Computed values

orthorhombic NbMo<sub>5</sub>(0 1 0) slab (space group Cmmm), film thickness 13.3 Å | PBEsol | calculated E<sub>g</sub> 0.00 eV
trigonal Si<sub>6</sub>Ge<sub>5</sub>Sn (space group P3m1), neutral vacant Ge site (site 1 of 5), 36-atom supercell, elemental reference states | PBEsol (remark: doubtful: it includes the strain energy of another functional's geometry) | defect formation enthalpy ΔH<sub>f</sub> 2.34 eV
monoclinic Be<sub>3</sub>Cu(0 0 1) slab (space group C2/m), film thickness 6.4 Å | PBEsol | density of electronic states g(E) within roughly 0.2 eV on either side of the Fermi level 0.148 states/eV per atom
hexagonal HfN (space group P6<sub>3</sub>/mmc), -3% biaxial strain in the (0001) plane | PBE | density of electronic states g(E) within roughly 0.4 eV on either side of the Fermi level 0.275 states/eV per atom
WMoN2 (space group P63/mmc) | PET-OMat-S (machine-learned potential) | lowest zone-centre optic mode frequency (negative when imaginary) 76.29 cm⁻¹
orthorhombic ordered Sn<sub>0.75</sub>Ge<sub>0.25</sub>O<sub>2</sub> (space group Immm), neutral vacant O site (site 2 of 3), 24-atom supercell, elemental reference states | LDA (remark: doubtful) | defect formation enthalpy ΔH<sub>f</sub> 4.40 eV
orthorhombic MgGeN<sub>2</sub>(1 0 0) slab, film thickness 8.2 Å | HSE06@PBE | IP 5.76 eV
CrMoCN (space group P3m1), (11-20) surface, 4.2 Å film | PBE (remark: doubtful) | average nearest-neighbor distance 1.959 Å | distance between the top and bottom atomic planes of the slab 2.763 Å | minimum distance between any two atoms 1.879 Å
inverse spinel MgGa<sub>2</sub>O<sub>4</sub> (space group Imma), neutral vacant O site (next to 3 Ga and 1 Mg), 28-atom supercell, elemental reference states | r2SCAN+D3(BJ) (remark: doubtful: it includes the strain energy of another functional's geometry) | defect formation enthalpy ΔH<sub>f</sub> 5.58 eV
monoclinic BaPbTiSnO<sub>6</sub> (space group Pm) | HSE06 | calculated E<sub>g</sub> 3.53 eV
NaCl-type LaP(0 0 1) slab, film thickness 12.1 Å | PBE | average nearest-neighbor distance 2.952 Å | distance between the top and bottom atomic planes of the slab 8.972 Å | minimum distance between any two atoms 2.928 Å
orthorhombic WMnCo<sub>2</sub>P<sub>2</sub> (space group Pmn2<sub>1</sub>) | SevenNet-l3i5 (machine-learned potential) | lowest zone-centre optic mode frequency (negative when imaginary) 82.87 cm⁻¹
Sn2S3Se (space group Ima2), Sb substituting for Sn (next to 5 S and 1 Se), 1 in 8 | PBE | energy of substitution 0.84 eV
monoclinic YSc<sub>4</sub>AlN<sub>6</sub> (space group Cm) | MACE-MPA-0 (machine-learned potential) | Voigt–Reuss–Hill shear modulus 125.3 GPa | VRH Young's modulus 301.5 GPa | frequency of the highest optical mode at Γ in the computed cell 664.2 cm⁻¹ | E<sub>mix</sub> (ref. YSc<sub>5</sub>N<sub>6</sub> and YAl<sub>5</sub>N<sub>6</sub>, both C2/m) 48.66 meV per atom | Poisson's ratio (Voigt–Reuss–Hill average) 0.203 | longitudinal sound speed in the polycrystalline material 8.644 km s⁻¹
HfZrO4 (space group Pban), Y substituting for Zr, 1 in 4 | PBE | a-axis length 5.161 Å | cell parameter along the b axis 5.248 Å | lattice parameter c 5.149 Å | ⟨d⟩ from the doped site to its 4 NNs 2.291 Å | relative change in volume per atom 2.071 %
half-Heusler LuNiSb (space group F-43m), (110) surface, 8.7 Å film | r2SCAN | WF 3.57 eV
trigonal Ti<sub>3</sub>Nb<sub>3</sub>Al<sub>2</sub>C<sub>4</sub> (space group P3m1) | LDA | density of electronic states g(E) within roughly 0.4 eV on either side of the Fermi level 0.326 states/eV per atom
Zn5S3SeTe (space group Imm2) | PBEsol (remark: without LO-TO splitting) | highest phonon wavenumber at q = 0 (without LO–TO splitting) 311 cm⁻¹
3C-SiC | PBEsol | calculated minimum direct band gap 4.498 eV; vs experimental value: smallest direct gap 6.0 eV (cubic, 300 K)
antiperovskite Fe<sub>3</sub>AlC | PBEsol | theoretical density 6.816 g/cm^3
orthorhombic SiS2 (space group Ibam), neutral Si vacancy, 36-atom cell | HSE06@PBE | calculated widest DOS gap near the Fermi level E<sub>F</sub> 3.447 eV | calculated highest occupied to lowest unoccupied eigenvalue gap 3.447 eV
γ-InSe, two-dimensional (2D) nanosheet, 1-layer | PBE0@PBE | IP 6.82 eV
hexagonal HfSe(11-20) slab (space group P-6m2), film thickness 7.0 Å | rSCAN (remark: doubtful: it includes the strain energy of another functional's geometry) | surface formation energy 1.52 J/m²
orthorhombic KCl (space group Immm), -1% biaxial strain in the (110) plane | PBE0 | calculated widest DOS gap near the Fermi level E<sub>F</sub> 7.407 eV | calculated highest occupied to lowest unoccupied eigenvalue gap 7.407 eV; vs experimental value: unstrained KCl (Fm-3m): band gap 8.69 eV